Simulation summary

Compound  Symmetry  Functional  Remark  Hole effective mass (harmonic mean over directions) [m₀]
TaSbO5  I4mm  GGA-PBE  doubtful  1.499